r2SCAN+rVV10 predicts that monoclinic AuSiAs (space group Cc) has a ρ_calc of 8.21 g/cm^3 and a cohesive energy per atom of 4.05 eV/atom.

DFT (r2SCAN) gives Cu2RhTiO6 (space group P-1) a ρ_calc of 5.92 g/cm^3, a cohesive energy per atom of 5.01 eV/atom and a density of states at the Fermi level of 0.183 per eV per atom.

DFT (r2SCAN) gives hexagonal BaZnGe (space group P63/mmc) a ρ_calc of 5.52 g/cm^3, an energy relative to the most stable decomposition products of -51 meV per atom, a cohesive energy per atom of 3.06 eV/atom and a density of states at the Fermi level of 0.17 per eV per atom.

r2SCAN+rVV10 predicts that monoclinic BaZnTi2N4 (space group Pc) has a ρ_calc of 5.39 g/cm^3, an energy relative to the most stable decomposition products of 1 meV per atom and a cohesive energy per atom of 5.47 eV/atom.

r2SCAN+rVV10 predicts that orthorhombic xenon(II) bromide (space group Pmc21) has a ρ_calc of 3.87 g/cm^3 and a cohesive energy per atom of 1.05 eV/atom.

DFT (r2SCAN) gives Fe8Rh3Pd (space group I4/mmm) a ρ_calc of 9.21 g/cm^3, an energy relative to the most stable decomposition products of 32 meV per atom, a cohesive energy per atom of 4.96 eV/atom and a density of states at the Fermi level of 0.56 per eV per atom.

DFT (r2SCAN) predicts that tetragonal MgZn2CoTe4 (space group I-42m) has a ρ_calc of 5.11 g/cm^3, an energy relative to the most stable decomposition products of 55 meV per atom and a cohesive energy per atom of 2.83 eV/atom.

DFT (r2SCAN) predicts that tetragonal Ca2RuIn (space group P4/mmm) has a ρ_calc of 5.23 g/cm^3, a cohesive energy per atom of 3.22 eV/atom and a density of states at the Fermi level of 0.611 per eV per atom.

DFT (r2SCAN) gives cubic Fe3AlN4 (space group P-43m) a ρ_calc of 4.76 g/cm^3, an energy relative to the most stable decomposition products of 58 meV per atom and a cohesive energy per atom of 5.06 eV/atom.

r2SCAN+U predicts that monoclinic LaCoInO5 (space group C2/c) has a ρ_calc of 5.57 g/cm^3 and an energy relative to the most stable decomposition products of 150 meV per atom.

r2SCAN+rVV10 predicts that triclinic MgWMo2Se6 (space group P-1) (no spin) has a ρ_calc of 7.05 g/cm^3 and a cohesive energy per atom of 4.54 eV/atom.

DFT (r2SCAN) gives triclinic Cu2Mo2O5 (space group P-1) a ρ_calc of 6.13 g/cm^3, an energy relative to the most stable decomposition products of 114 meV per atom, a cohesive energy per atom of 5.22 eV/atom and a density of states at the Fermi level of 0.29 per eV per atom.